First-principles data

DFT (r2SCAN) run on Yb5Si3O12S in P63/m finished: magnetic moment per atom = 0.18 μ_B/atom
r2SCAN+U run on ScCrNbO6 in P-31c finished: magnetic moment per atom = 0.22 μ_B/atom